Calculated properties

compound, symmetry, theory, remark, mixing energy relative to Cu4N and Mn4N in the Pm-3m structure [meV per atom]
MnCu3N, Pm-3m, optB86b-vdW, doubtful: it includes the strain energy of another functional's geometry, 237.2